At the r2SCAN+rVV10 level, ZrNi4Cu (space group F-43m, No. 216) shows a cell volume per atom of 12.2 Å3/atom.

At the GGA-PBEsol level, Ca3Mg (space group Pm-3m, No. 221) shows a cell volume per atom of 35.3 Å3/atom.